Simulation summary

| Formula | Case | Method | Remark | Lowest segregation energy, referenced to a substitutional site in bulk NiSi (negative values favour segregation) [eV] |
|---|---|---|---|---|
| cobalt substituted for silicon at the (011) twin boundary in MnP-structured NiSi | one solute atom per 0.66 nm² | GGA-PBEsol | not checked against measurements | 0.14 |